Relaxed structures from a DFT study of these cases:
- a 2-atom Nb cluster on bare β-Mo2N(001)
- a single Nb adatom on bare β-Mo2N(001)
- a 3-atom Nb cluster on bare β-Mo2N(001)
- a 4-atom Nb cluster on bare β-Mo2N(001)
- a 5-atom Nb cluster on bare β-Mo2N(001)
- a 6-atom Nb cluster on bare β-Mo2N(001)

They can include metastable forms and reference structures, such as a clean host or a free molecule. Learned potentials proposed many of the starting structures, and made any amorphous part.

A slab (Mo64N32Nb6), relaxed in PBEsol with the first 48 atoms held:
102
Lattice="12.0144 0 0 0 12.0144 0 0 0 24.9" pbc="T T F"
Mo 3.004 0 2
Mo 9.011 0 2
Mo 0 3.004 2
Mo 6.007 3.004 2
Mo 3.004 6.007 2
Mo 9.011 6.007 2
Mo 0 9.011 2
Mo 6.007 9.011 2
N 4.505 1.502 2.11
N 10.513 1.502 2.11
N 1.502 4.505 2.11
N 7.509 4.505 2.11
N 4.505 7.509 2.11
N 10.513 7.509 2.11
N 1.502 10.513 2.11
N 7.509 10.513 2.11
Mo 0 0 2.221
Mo 6.007 0 2.221
Mo 3.004 3.004 2.221
Mo 9.011 3.004 2.221
Mo 0 6.007 2.221
Mo 6.007 6.007 2.221
Mo 3.004 9.011 2.221
Mo 9.011 9.011 2.221
Mo 1.502 1.502 3.975
Mo 7.509 1.502 3.975
Mo 4.505 4.505 3.975
Mo 10.513 4.505 3.975
Mo 1.502 7.509 3.975
Mo 7.509 7.509 3.975
Mo 4.505 10.513 3.975
Mo 10.513 10.513 3.975
N 3.004 0 4.085
N 9.011 0 4.085
N 0 3.004 4.085
N 6.007 3.004 4.085
N 3.004 6.007 4.085
N 9.011 6.007 4.085
N 0 9.011 4.085
N 6.007 9.011 4.085
Mo 4.505 1.502 4.196
Mo 10.513 1.502 4.196
Mo 1.502 4.505 4.196
Mo 7.509 4.505 4.196
Mo 4.505 7.509 4.196
Mo 10.513 7.509 4.196
Mo 1.502 10.513 4.196
Mo 7.509 10.513 4.196
Mo 3.043 2.96 5.94
N 4.51 4.502 6.006
Mo 5.995 6.019 6.017
Mo 11.973 6.051 5.978
N 4.51 10.511 6.045
N 1.508 1.504 6.069
N 7.523 1.488 6.059
Mo 9.036 2.964 6.149
N 10.506 4.5 6.068
N 1.493 7.519 6.064
N 7.502 7.511 6.061
Mo 2.97 9.038 6.135
N 10.516 10.512 6.058
Mo 6.068 11.982 6.13
Mo 0.018 0.002 6.176
Mo 11.928 2.922 6.229
Mo 6.022 2.998 6.241
Mo 9.044 6.03 6.245
Mo 3.042 6.077 6.205
Mo 8.981 9.02 6.157
Mo 0.038 9.041 6.268
Mo 6.063 9.061 6.253
Mo 2.957 11.967 6.26
Mo 9.005 11.988 6.269
Mo 4.575 1.488 8.03
Mo 10.54 1.524 8.028
N 2.998 2.915 7.979
Mo 1.496 4.496 7.971
N 6.094 6.059 8.036
N 11.984 6.065 8.002
Mo 10.488 7.532 7.981
Mo 1.512 10.52 7.985
Mo 4.51 10.514 8.014
Mo 7.52 10.505 7.978
Mo 10.516 10.497 8.026
Mo 1.342 1.473 8.105
Mo 7.443 1.56 8.061
Mo 10.521 4.403 8.111
Mo 4.453 4.512 8.061
Mo 7.458 4.47 8.052
Mo 1.652 7.513 8.104
Mo 4.485 7.463 8.146
Mo 7.629 7.583 8.067
N 9.021 2.941 8.3
N 3.024 9.087 8.321
N 6.057 11.948 8.284
N 9.042 9.07 8.381
N 11.975 11.939 8.357
Nb 5.782 3.344 9.829
Nb 2.934 5.664 9.918
Nb 3.064 2.968 10.008
Nb 0.403 3.479 9.962
Nb 0.109 6.07 9.989
Nb 5.802 6.105 10.02

A slab (Mo64N32Nb6), relaxed in PBEsol with the first 48 atoms held:
102
Lattice="12.0144 0 0 0 12.0144 0 0 0 24.9" pbc="T T F"
Mo 3.004 0 2
Mo 9.011 0 2
Mo 0 3.004 2
Mo 6.007 3.004 2
Mo 3.004 6.007 2
Mo 9.011 6.007 2
Mo 0 9.011 2
Mo 6.007 9.011 2
N 4.505 1.502 2.11
N 10.513 1.502 2.11
N 1.502 4.505 2.11
N 7.509 4.505 2.11
N 4.505 7.509 2.11
N 10.513 7.509 2.11
N 1.502 10.513 2.11
N 7.509 10.513 2.11
Mo 0 0 2.221
Mo 6.007 0 2.221
Mo 3.004 3.004 2.221
Mo 9.011 3.004 2.221
Mo 0 6.007 2.221
Mo 6.007 6.007 2.221
Mo 3.004 9.011 2.221
Mo 9.011 9.011 2.221
Mo 1.502 1.502 3.975
Mo 7.509 1.502 3.975
Mo 4.505 4.505 3.975
Mo 10.513 4.505 3.975
Mo 1.502 7.509 3.975
Mo 7.509 7.509 3.975
Mo 4.505 10.513 3.975
Mo 10.513 10.513 3.975
N 3.004 0 4.085
N 9.011 0 4.085
N 0 3.004 4.085
N 6.007 3.004 4.085
N 3.004 6.007 4.085
N 9.011 6.007 4.085
N 0 9.011 4.085
N 6.007 9.011 4.085
Mo 4.505 1.502 4.196
Mo 10.513 1.502 4.196
Mo 1.502 4.505 4.196
Mo 7.509 4.505 4.196
Mo 4.505 7.509 4.196
Mo 10.513 7.509 4.196
Mo 1.502 10.513 4.196
Mo 7.509 10.513 4.196
Mo 8.982 3.032 5.961
N 4.506 4.507 6.041
N 1.501 7.503 6.036
N 7.505 7.511 6.035
N 4.501 10.518 6.038
Mo 0.036 11.98 5.968
N 1.504 1.504 6.058
N 7.514 1.497 6.053
N 10.511 4.497 6.05
Mo 12.002 6.002 6.126
Mo 5.973 6.062 6.103
Mo 3.014 8.994 6.12
Mo 8.991 9.012 6.135
N 10.507 10.52 6.06
Mo 6.005 0.022 6.155
Mo 3.014 2.978 6.165
Mo 5.959 2.959 6.236
Mo 0.095 3.068 6.246
Mo 3.03 6.035 6.248
Mo 5.972 9.008 6.249
Mo 12.007 9.011 6.235
Mo 8.937 11.931 6.242
Mo 3.033 0.027 6.252
Mo 9.02 6.032 6.266
N 0.035 0.004 7.965
Mo 4.527 1.512 7.974
N 8.977 2.967 7.972
Mo 1.508 4.505 8.022
Mo 4.51 4.504 8.009
Mo 4.484 7.516 7.954
Mo 10.503 7.502 8.043
Mo 1.515 7.578 8.005
Mo 1.513 10.496 7.974
Mo 4.479 10.515 8.005
Mo 7.517 10.524 8.014
Mo 7.476 1.393 8.098
Mo 1.552 1.587 8.093
Mo 10.582 4.535 8.113
Mo 7.503 4.551 8.065
Mo 7.514 7.449 8.05
Mo 10.456 10.482 8.104
Mo 10.511 1.479 8.173
N 5.928 6.046 8.245
N 0.116 6.08 8.233
N 3.095 3.023 8.335
N 3.025 9.019 8.303
N 8.969 9 8.273
N 5.92 11.977 8.322
Nb 9.121 5.945 9.62
Nb 11.979 3.038 9.801
Nb 9.018 12.001 9.862
Nb 8.845 3.059 9.983
Nb 0.056 11.912 9.979
Nb 10.511 1.49 11.163

A slab (Mo64N32Nb6), relaxed in PBEsol with the first 48 atoms held:
102
Lattice="12.0144 0 0 0 12.0144 0 0 0 24.9" pbc="T T F"
Mo 3.004 0 2
Mo 9.011 0 2
Mo 0 3.004 2
Mo 6.007 3.004 2
Mo 3.004 6.007 2
Mo 9.011 6.007 2
Mo 0 9.011 2
Mo 6.007 9.011 2
N 4.505 1.502 2.11
N 10.513 1.502 2.11
N 1.502 4.505 2.11
N 7.509 4.505 2.11
N 4.505 7.509 2.11
N 10.513 7.509 2.11
N 1.502 10.513 2.11
N 7.509 10.513 2.11
Mo 0 0 2.221
Mo 6.007 0 2.221
Mo 3.004 3.004 2.221
Mo 9.011 3.004 2.221
Mo 0 6.007 2.221
Mo 6.007 6.007 2.221
Mo 3.004 9.011 2.221
Mo 9.011 9.011 2.221
Mo 1.502 1.502 3.975
Mo 7.509 1.502 3.975
Mo 4.505 4.505 3.975
Mo 10.513 4.505 3.975
Mo 1.502 7.509 3.975
Mo 7.509 7.509 3.975
Mo 4.505 10.513 3.975
Mo 10.513 10.513 3.975
N 3.004 0 4.085
N 9.011 0 4.085
N 0 3.004 4.085
N 6.007 3.004 4.085
N 3.004 6.007 4.085
N 9.011 6.007 4.085
N 0 9.011 4.085
N 6.007 9.011 4.085
Mo 4.505 1.502 4.196
Mo 10.513 1.502 4.196
Mo 1.502 4.505 4.196
Mo 7.509 4.505 4.196
Mo 4.505 7.509 4.196
Mo 10.513 7.509 4.196
Mo 1.502 10.513 4.196
Mo 7.509 10.513 4.196
N 10.51 4.506 6.049
Mo 11.966 6.041 5.953
N 1.498 7.502 5.992
Mo 2.978 9.029 6.038
Mo 11.981 0.031 6.119
N 1.5 1.502 6.054
N 7.509 1.497 6.057
Mo 3.025 2.984 6.109
N 4.518 4.49 6.069
N 7.506 7.514 6.054
Mo 8.996 9.058 6.133
N 4.505 10.501 6.058
N 10.51 10.527 6.052
Mo 3.06 0.03 6.248
Mo 11.944 2.92 6.234
Mo 9.012 3.015 6.154
Mo 6.011 5.978 6.177
Mo 3.105 6.054 6.206
Mo 12.006 9.008 6.23
Mo 6.005 11.995 6.162
Mo 6.028 3.013 6.274
Mo 8.971 5.973 6.252
Mo 6.064 9.05 6.265
Mo 9.001 12.008 6.266
Mo 1.517 4.524 7.916
Mo 4.541 1.467 7.969
Mo 7.503 1.496 8.023
Mo 10.521 1.491 8.021
Mo 7.513 4.494 7.971
N 11.964 5.973 8.014
Mo 1.541 7.445 8.045
Mo 4.505 7.48 8.01
Mo 7.543 7.492 8.02
Mo 10.55 7.538 8.045
Mo 7.517 10.504 7.965
Mo 1.468 1.476 8.084
Mo 10.478 4.353 8.084
Mo 4.527 4.625 8.096
N 3.137 9.027 8.065
Mo 10.588 10.419 8.054
Mo 1.476 10.479 8.101
Mo 4.587 10.622 8.061
N 3.133 2.926 8.214
N 8.936 2.963 8.326
N 6.105 6.007 8.345
N 8.964 9.039 8.287
N 11.982 11.993 8.261
N 6.083 0.014 8.376
Nb 11.992 2.998 9.868
Nb 0.197 8.643 9.865
Nb 2.788 6.307 9.952
Nb 2.709 9.22 10.023
Nb 2.374 3.59 10.074
Nb 0.191 5.76 10.055

A slab (Mo64N32Nb6), relaxed in PBEsol with the first 48 atoms held:
102
Lattice="12.0144 0 0 0 12.0144 0 0 0 24.9" pbc="T T F"
Mo 3.004 0 2
Mo 9.011 0 2
Mo 0 3.004 2
Mo 6.007 3.004 2
Mo 3.004 6.007 2
Mo 9.011 6.007 2
Mo 0 9.011 2
Mo 6.007 9.011 2
N 4.505 1.502 2.11
N 10.513 1.502 2.11
N 1.502 4.505 2.11
N 7.509 4.505 2.11
N 4.505 7.509 2.11
N 10.513 7.509 2.11
N 1.502 10.513 2.11
N 7.509 10.513 2.11
Mo 0 0 2.221
Mo 6.007 0 2.221
Mo 3.004 3.004 2.221
Mo 9.011 3.004 2.221
Mo 0 6.007 2.221
Mo 6.007 6.007 2.221
Mo 3.004 9.011 2.221
Mo 9.011 9.011 2.221
Mo 1.502 1.502 3.975
Mo 7.509 1.502 3.975
Mo 4.505 4.505 3.975
Mo 10.513 4.505 3.975
Mo 1.502 7.509 3.975
Mo 7.509 7.509 3.975
Mo 4.505 10.513 3.975
Mo 10.513 10.513 3.975
N 3.004 0 4.085
N 9.011 0 4.085
N 0 3.004 4.085
N 6.007 3.004 4.085
N 3.004 6.007 4.085
N 9.011 6.007 4.085
N 0 9.011 4.085
N 6.007 9.011 4.085
Mo 4.505 1.502 4.196
Mo 10.513 1.502 4.196
Mo 1.502 4.505 4.196
Mo 7.509 4.505 4.196
Mo 4.505 7.509 4.196
Mo 10.513 7.509 4.196
Mo 1.502 10.513 4.196
Mo 7.509 10.513 4.196
Mo 3.057 2.968 5.942
N 1.488 1.497 6.019
N 7.51 1.494 6.048
Mo 11.976 6.05 5.958
N 4.505 10.508 6.036
N 4.503 4.502 6.077
N 10.495 4.505 6.056
N 1.493 7.507 6.073
N 7.504 7.507 6.054
Mo 3.024 9.022 6.134
Mo 9.007 9.036 6.144
N 10.511 10.516 6.055
Mo 6.034 11.963 6.111
Mo 11.919 2.93 6.224
Mo 9.007 3.02 6.169
Mo 6.063 3.065 6.25
Mo 5.996 5.999 6.184
Mo 3.075 6.095 6.239
Mo 2.992 11.994 6.249
Mo 12.004 11.997 6.155
Mo 8.976 5.976 6.263
Mo 6.033 9.019 6.261
Mo 11.998 8.988 6.253
Mo 8.981 11.976 6.26
Mo 1.491 4.513 7.944
Mo 4.527 1.44 8.021
Mo 7.521 1.504 8.014
N 3.115 3.038 8.012
Mo 7.495 4.496 7.979
N 11.934 6.027 7.984
Mo 4.468 7.472 8.019
Mo 7.518 7.512 8.019
Mo 10.471 7.521 7.956
Mo 10.471 10.412 8.038
Mo 4.476 10.538 8.048
Mo 7.508 10.506 7.959
Mo 10.564 1.542 8.057
Mo 1.556 1.609 8.057
Mo 10.497 4.375 8.081
Mo 4.535 4.667 8.113
Mo 1.599 7.543 8.122
Mo 1.515 10.556 8.051
N 8.932 2.987 8.35
N 3.051 9.018 8.28
N 8.962 9 8.343
N 6.084 11.971 8.26
N 11.935 11.972 8.257
N 6.087 6.057 8.364
Nb 3.158 0.173 9.865
Nb 0.304 3.331 9.966
Nb 2.587 5.621 9.987
Nb 0.154 6.134 9.98
Nb 0.622 0.512 10.104
Nb 2.889 2.893 10.06

A slab (Mo64N32Nb6), relaxed in PBEsol with the first 48 atoms held:
102
Lattice="12.0144 0 0 0 12.0144 0 0 0 24.9" pbc="T T F"
Mo 3.004 0 2
Mo 9.011 0 2
Mo 0 3.004 2
Mo 6.007 3.004 2
Mo 3.004 6.007 2
Mo 9.011 6.007 2
Mo 0 9.011 2
Mo 6.007 9.011 2
N 4.505 1.502 2.11
N 10.513 1.502 2.11
N 1.502 4.505 2.11
N 7.509 4.505 2.11
N 4.505 7.509 2.11
N 10.513 7.509 2.11
N 1.502 10.513 2.11
N 7.509 10.513 2.11
Mo 0 0 2.221
Mo 6.007 0 2.221
Mo 3.004 3.004 2.221
Mo 9.011 3.004 2.221
Mo 0 6.007 2.221
Mo 6.007 6.007 2.221
Mo 3.004 9.011 2.221
Mo 9.011 9.011 2.221
Mo 1.502 1.502 3.975
Mo 7.509 1.502 3.975
Mo 4.505 4.505 3.975
Mo 10.513 4.505 3.975
Mo 1.502 7.509 3.975
Mo 7.509 7.509 3.975
Mo 4.505 10.513 3.975
Mo 10.513 10.513 3.975
N 3.004 0 4.085
N 9.011 0 4.085
N 0 3.004 4.085
N 6.007 3.004 4.085
N 3.004 6.007 4.085
N 9.011 6.007 4.085
N 0 9.011 4.085
N 6.007 9.011 4.085
Mo 4.505 1.502 4.196
Mo 10.513 1.502 4.196
Mo 1.502 4.505 4.196
Mo 7.509 4.505 4.196
Mo 4.505 7.509 4.196
Mo 10.513 7.509 4.196
Mo 1.502 10.513 4.196
Mo 7.509 10.513 4.196
Mo 11.956 0.04 5.891
N 7.502 1.501 6.037
N 1.518 7.506 6.05
Mo 9.011 9.033 5.962
Mo 5.987 0.033 6.132
N 1.494 1.495 6.056
Mo 8.978 3.017 6.119
N 4.507 4.501 6.061
N 10.518 4.506 6.051
N 7.52 7.513 6.057
Mo 3.008 8.989 6.139
N 4.504 10.506 6.065
N 10.518 10.517 6.061
Mo 3.09 0.074 6.227
Mo 0.056 3.045 6.246
Mo 2.996 2.997 6.169
Mo 0.051 5.999 6.156
Mo 6.03 5.998 6.16
Mo 8.962 5.951 6.247
Mo 11.988 8.94 6.223
Mo 5.967 8.964 6.243
Mo 9.011 0.009 6.252
Mo 6.008 3.006 6.27
Mo 3.009 5.992 6.279
N 0.057 0.037 7.932
Mo 1.474 10.541 7.907
Mo 4.49 1.487 7.972
Mo 7.555 1.46 8.036
Mo 1.501 4.486 7.975
Mo 4.512 4.504 8.029
Mo 7.534 4.507 7.961
Mo 10.53 4.481 8.013
Mo 4.568 7.474 7.964
Mo 10.48 7.484 8.033
N 8.979 8.934 7.971
Mo 10.515 1.486 8.051
Mo 1.616 1.58 8.067
Mo 7.398 7.416 8.062
Mo 1.458 7.524 8.088
Mo 7.523 10.503 8.088
Mo 4.547 10.559 8.06
Mo 10.525 10.483 8.165
N 5.975 0.052 8.302
N 8.994 3.05 8.276
N 0.025 5.922 8.31
N 3.145 8.903 8.297
N 3.057 3.047 8.369
N 5.994 5.923 8.379
Nb 9.03 0.014 9.813
Nb 11.91 8.911 9.815
Nb 8.853 9.014 10.018
Nb 2.397 9.822 9.985
Nb 0.066 11.972 9.997
Nb 10.444 10.514 11.242

A slab (Mo64N32Nb6), relaxed in PBEsol with the first 48 atoms held:
102
Lattice="12.0144 0 0 0 12.0144 0 0 0 24.9" pbc="T T F"
Mo 3.004 0 2
Mo 9.011 0 2
Mo 0 3.004 2
Mo 6.007 3.004 2
Mo 3.004 6.007 2
Mo 9.011 6.007 2
Mo 0 9.011 2
Mo 6.007 9.011 2
N 4.505 1.502 2.11
N 10.513 1.502 2.11
N 1.502 4.505 2.11
N 7.509 4.505 2.11
N 4.505 7.509 2.11
N 10.513 7.509 2.11
N 1.502 10.513 2.11
N 7.509 10.513 2.11
Mo 0 0 2.221
Mo 6.007 0 2.221
Mo 3.004 3.004 2.221
Mo 9.011 3.004 2.221
Mo 0 6.007 2.221
Mo 6.007 6.007 2.221
Mo 3.004 9.011 2.221
Mo 9.011 9.011 2.221
Mo 1.502 1.502 3.975
Mo 7.509 1.502 3.975
Mo 4.505 4.505 3.975
Mo 10.513 4.505 3.975
Mo 1.502 7.509 3.975
Mo 7.509 7.509 3.975
Mo 4.505 10.513 3.975
Mo 10.513 10.513 3.975
N 3.004 0 4.085
N 9.011 0 4.085
N 0 3.004 4.085
N 6.007 3.004 4.085
N 3.004 6.007 4.085
N 9.011 6.007 4.085
N 0 9.011 4.085
N 6.007 9.011 4.085
Mo 4.505 1.502 4.196
Mo 10.513 1.502 4.196
Mo 1.502 4.505 4.196
Mo 7.509 4.505 4.196
Mo 4.505 7.509 4.196
Mo 10.513 7.509 4.196
Mo 1.502 10.513 4.196
Mo 7.509 10.513 4.196
Mo 3.042 2.964 5.933
Mo 11.988 6.045 5.928
N 10.49 4.494 6.016
N 7.506 7.516 6.044
N 4.502 10.51 6.045
N 10.508 10.524 6.039
N 1.515 1.498 6.055
N 7.527 1.516 6.079
N 4.517 4.519 6.053
Mo 5.986 6.054 6.139
N 1.496 7.51 6.071
Mo 8.96 9.042 6.107
Mo 0.028 11.989 6.126
Mo 6.014 12.01 6.117
Mo 11.961 2.925 6.222
Mo 5.994 3.012 6.245
Mo 3.086 6.091 6.217
Mo 2.998 9.002 6.169
Mo 0.063 9.067 6.246
Mo 9.014 3.012 6.286
Mo 9.001 6 6.271
Mo 6.01 9.039 6.26
Mo 2.982 11.99 6.26
Mo 8.971 12 6.265
Mo 4.503 1.464 7.936
Mo 1.544 4.527 7.928
Mo 7.51 10.517 7.949
N 3.052 2.959 7.957
N 0.06 6.131 7.974
Mo 4.472 7.483 8.019
Mo 7.545 7.48 8.049
Mo 10.485 7.561 8.02
Mo 1.494 10.5 7.968
Mo 4.509 10.516 8.01
Mo 10.525 10.519 8.007
Mo 7.364 1.45 8.095
Mo 1.403 1.469 8.093
Mo 10.57 1.514 8.062
Mo 7.421 4.449 8.121
Mo 4.455 4.627 8.09
Mo 10.626 4.55 8.062
Mo 1.67 7.549 8.107
N 6 6.055 8.285
N 8.975 9.093 8.255
N 0.003 11.932 8.317
N 5.987 11.948 8.314
N 3.057 9.091 8.357
N 7.461 2.894 9.402
Nb 9.206 5.921 9.619
Nb 9.34 3.03 9.819
Nb 0.231 3.265 9.89
Nb 2.889 2.892 9.958
Nb 2.593 5.534 9.968
Nb 11.997 5.957 10.005

A slab (Mo64N32Nb6, net moment 0.5 μB), relaxed in r2SCAN+rVV10 with the first 48 atoms held:
102
Lattice="12.0144 0 0 0 12.0144 0 0 0 24.9" pbc="T T F"
Mo 3.004 0 2
Mo 9.011 0 2
Mo 0 3.004 2
Mo 6.007 3.004 2
Mo 3.004 6.007 2
Mo 9.011 6.007 2
Mo 0 9.011 2
Mo 6.007 9.011 2
N 4.505 1.502 2.11
N 10.513 1.502 2.11
N 1.502 4.505 2.11
N 7.509 4.505 2.11
N 4.505 7.509 2.11
N 10.513 7.509 2.11
N 1.502 10.513 2.11
N 7.509 10.513 2.11
Mo 0 0 2.221
Mo 6.007 0 2.221
Mo 3.004 3.004 2.221
Mo 9.011 3.004 2.221
Mo 0 6.007 2.221
Mo 6.007 6.007 2.221
Mo 3.004 9.011 2.221
Mo 9.011 9.011 2.221
Mo 1.502 1.502 3.975
Mo 7.509 1.502 3.975
Mo 4.505 4.505 3.975
Mo 10.513 4.505 3.975
Mo 1.502 7.509 3.975
Mo 7.509 7.509 3.975
Mo 4.505 10.513 3.975
Mo 10.513 10.513 3.975
N 3.004 0 4.085
N 9.011 0 4.085
N 0 3.004 4.085
N 6.007 3.004 4.085
N 3.004 6.007 4.085
N 9.011 6.007 4.085
N 0 9.011 4.085
N 6.007 9.011 4.085
Mo 4.505 1.502 4.196
Mo 10.513 1.502 4.196
Mo 1.502 4.505 4.196
Mo 7.509 4.505 4.196
Mo 4.505 7.509 4.196
Mo 10.513 7.509 4.196
Mo 1.502 10.513 4.196
Mo 7.509 10.513 4.196
Mo 3.05 2.971 5.916
Mo 11.971 6.053 5.926
N 1.491 1.503 6.044
N 4.505 10.506 6.04
N 7.506 1.492 6.06
N 4.496 4.496 6.093
N 10.499 4.508 6.075
N 1.488 7.5 6.086
N 7.505 7.505 6.068
Mo 3.026 9.022 6.137
N 10.513 10.519 6.068
Mo 6.035 11.953 6.104
Mo 9.006 3.02 6.184
Mo 5.992 6 6.2
Mo 9.012 9.039 6.153
Mo 12.011 11.997 6.162
Mo 11.902 2.911 6.264
Mo 6.08 3.082 6.278
Mo 8.97 5.971 6.296
Mo 3.083 6.102 6.271
Mo 6.041 9.019 6.29
Mo 11.992 8.984 6.283
Mo 2.984 11.986 6.282
Mo 8.973 11.97 6.292
Mo 7.527 1.512 8.038
N 3.114 3.042 8.009
Mo 1.478 4.525 7.984
Mo 7.488 4.495 8.004
N 11.935 6.014 7.971
Mo 4.465 7.472 8.047
Mo 7.516 7.513 8.046
Mo 10.471 7.516 7.978
Mo 7.508 10.508 7.979
Mo 4.525 1.443 8.054
Mo 10.566 1.541 8.079
Mo 1.569 1.603 8.115
Mo 10.491 4.364 8.119
Mo 4.536 4.679 8.149
Mo 10.465 10.396 8.066
Mo 4.457 10.536 8.076
Mo 1.522 10.559 8.065
Mo 1.592 7.556 8.152
N 3.049 9.02 8.308
N 6.087 11.966 8.269
N 11.936 11.967 8.28
N 8.927 2.985 8.396
N 6.095 6.062 8.413
N 8.958 8.993 8.389
Nb 3.243 0.217 9.922
Nb 0.311 3.348 10.017
Nb 2.578 5.658 10.036
Nb 0.129 6.184 9.997
Nb 0.628 0.5 10.135
Nb 2.924 2.935 10.09

A slab (Mo64N32Nb6), relaxed in RPBE with the first 48 atoms held:
102
Lattice="12.0144 0 0 0 12.0144 0 0 0 24.9" pbc="T T F"
Mo 3.004 0 2
Mo 9.011 0 2
Mo 0 3.004 2
Mo 6.007 3.004 2
Mo 3.004 6.007 2
Mo 9.011 6.007 2
Mo 0 9.011 2
Mo 6.007 9.011 2
N 4.505 1.502 2.11
N 10.513 1.502 2.11
N 1.502 4.505 2.11
N 7.509 4.505 2.11
N 4.505 7.509 2.11
N 10.513 7.509 2.11
N 1.502 10.513 2.11
N 7.509 10.513 2.11
Mo 0 0 2.221
Mo 6.007 0 2.221
Mo 3.004 3.004 2.221
Mo 9.011 3.004 2.221
Mo 0 6.007 2.221
Mo 6.007 6.007 2.221
Mo 3.004 9.011 2.221
Mo 9.011 9.011 2.221
Mo 1.502 1.502 3.975
Mo 7.509 1.502 3.975
Mo 4.505 4.505 3.975
Mo 10.513 4.505 3.975
Mo 1.502 7.509 3.975
Mo 7.509 7.509 3.975
Mo 4.505 10.513 3.975
Mo 10.513 10.513 3.975
N 3.004 0 4.085
N 9.011 0 4.085
N 0 3.004 4.085
N 6.007 3.004 4.085
N 3.004 6.007 4.085
N 9.011 6.007 4.085
N 0 9.011 4.085
N 6.007 9.011 4.085
Mo 4.505 1.502 4.196
Mo 10.513 1.502 4.196
Mo 1.502 4.505 4.196
Mo 7.509 4.505 4.196
Mo 4.505 7.509 4.196
Mo 10.513 7.509 4.196
Mo 1.502 10.513 4.196
Mo 7.509 10.513 4.196
Mo 3.048 2.978 6.045
Mo 11.982 6.042 6.032
N 1.485 1.49 6.085
N 7.516 1.498 6.113
N 4.504 4.501 6.139
N 10.504 4.508 6.114
N 1.496 7.51 6.13
N 7.504 7.505 6.116
N 4.508 10.509 6.097
N 10.522 10.522 6.116
Mo 3.017 9.023 6.231
Mo 9.014 9.027 6.205
Mo 6.029 11.972 6.198
Mo 11.933 2.932 6.303
Mo 9.016 3.018 6.254
Mo 6.066 3.061 6.329
Mo 5.994 6.001 6.27
Mo 8.981 5.983 6.343
Mo 3.066 6.083 6.317
Mo 6.034 9.018 6.339
Mo 11.999 8.992 6.335
Mo 2.985 11.987 6.31
Mo 8.986 11.982 6.342
Mo 12.003 11.997 6.307
Mo 4.516 1.425 8.144
Mo 7.525 1.502 8.115
Mo 1.486 4.514 8.107
Mo 7.496 4.494 8.086
N 11.947 6.032 8.101
Mo 4.476 7.476 8.131
Mo 7.517 7.515 8.118
Mo 10.472 7.528 8.06
Mo 10.474 10.422 8.133
Mo 7.509 10.504 8.064
Mo 1.573 1.597 8.178
Mo 10.578 1.557 8.179
N 3.122 3.036 8.166
Mo 10.507 4.376 8.182
Mo 4.533 4.675 8.22
Mo 1.606 7.549 8.214
Mo 4.468 10.549 8.15
Mo 1.54 10.589 8.175
N 3.055 9.025 8.439
N 6.091 11.969 8.416
N 8.936 2.986 8.499
N 6.092 6.06 8.517
N 8.963 9.002 8.489
N 11.91 11.946 8.515
Nb 3.221 0.186 10.122
Nb 0.132 6.169 10.146
Nb 0.32 3.377 10.228
Nb 2.556 5.646 10.241
Nb 0.693 0.573 10.329
Nb 2.916 2.913 10.256

A slab (Mo64N32Nb6, net moment 1.2 μB), relaxed in r2SCAN+rVV10 with the first 48 atoms held:
102
Lattice="12.0144 0 0 0 12.0144 0 0 0 24.9" pbc="T T F"
Mo 3.004 0 2
Mo 9.011 0 2
Mo 0 3.004 2
Mo 6.007 3.004 2
Mo 3.004 6.007 2
Mo 9.011 6.007 2
Mo 0 9.011 2
Mo 6.007 9.011 2
N 4.505 1.502 2.11
N 10.513 1.502 2.11
N 1.502 4.505 2.11
N 7.509 4.505 2.11
N 4.505 7.509 2.11
N 10.513 7.509 2.11
N 1.502 10.513 2.11
N 7.509 10.513 2.11
Mo 0 0 2.221
Mo 6.007 0 2.221
Mo 3.004 3.004 2.221
Mo 9.011 3.004 2.221
Mo 0 6.007 2.221
Mo 6.007 6.007 2.221
Mo 3.004 9.011 2.221
Mo 9.011 9.011 2.221
Mo 1.502 1.502 3.975
Mo 7.509 1.502 3.975
Mo 4.505 4.505 3.975
Mo 10.513 4.505 3.975
Mo 1.502 7.509 3.975
Mo 7.509 7.509 3.975
Mo 4.505 10.513 3.975
Mo 10.513 10.513 3.975
N 3.004 0 4.085
N 9.011 0 4.085
N 0 3.004 4.085
N 6.007 3.004 4.085
N 3.004 6.007 4.085
N 9.011 6.007 4.085
N 0 9.011 4.085
N 6.007 9.011 4.085
Mo 4.505 1.502 4.196
Mo 10.513 1.502 4.196
Mo 1.502 4.505 4.196
Mo 7.509 4.505 4.196
Mo 4.505 7.509 4.196
Mo 10.513 7.509 4.196
Mo 1.502 10.513 4.196
Mo 7.509 10.513 4.196
Mo 11.953 0.039 5.876
Mo 9.013 9.034 5.943
N 7.499 1.501 6.048
Mo 5.985 0.039 6.142
N 1.487 1.482 6.076
Mo 8.974 3.016 6.125
N 4.506 4.498 6.077
N 10.519 4.501 6.064
N 1.519 7.501 6.058
N 7.528 7.517 6.076
Mo 3.006 8.989 6.142
N 4.503 10.503 6.079
N 10.521 10.515 6.091
Mo 2.99 2.993 6.189
Mo 0.057 5.994 6.17
Mo 6.036 6.001 6.18
Mo 9.013 0.01 6.287
Mo 3.1 0.082 6.261
Mo 0.065 3.048 6.279
Mo 6.006 3.009 6.302
Mo 8.954 5.94 6.278
Mo 3.011 5.985 6.313
Mo 11.981 8.929 6.257
Mo 5.958 8.952 6.276
N 0.051 0.025 7.936
Mo 1.481 10.534 7.944
Mo 4.489 1.485 7.994
Mo 1.502 4.486 8.001
Mo 7.539 4.505 7.983
Mo 10.534 4.483 8.04
Mo 4.569 7.473 7.982
Mo 10.474 7.489 8.048
N 8.986 8.942 7.973
Mo 7.559 1.451 8.062
Mo 10.513 1.486 8.077
Mo 1.625 1.585 8.109
Mo 4.513 4.504 8.059
Mo 7.386 7.406 8.103
Mo 1.444 7.528 8.115
Mo 7.525 10.498 8.108
Mo 4.555 10.568 8.09
Mo 10.529 10.491 8.228
N 5.978 0.056 8.342
N 8.994 3.05 8.302
N 0.026 5.922 8.35
N 3.146 8.898 8.315
N 3.065 3.054 8.422
N 5.989 5.912 8.434
Nb 9.023 0.009 9.88
Nb 11.901 8.903 9.864
Nb 8.827 9.003 10.045
Nb 2.42 9.83 10.022
Nb 0.058 11.98 10.027
Nb 10.442 10.504 11.324
